Simulation summary

Ca2IrN (Cmcm) | LDA | bulk modulus B 80 GPa
CaMgO₂ (Pmmn, no. 59) | DD-RSH-CAM | calculated lowest direct band-to-band transition energy minus band gap in DD-RSH-CAM 0.00 eV